Compound; Space group; Theory; Calculated band gap [eV]
Li₄Ba₃Si₂N₆; C2/m; DD-r2SCANH with spin-orbit coupling; 3.19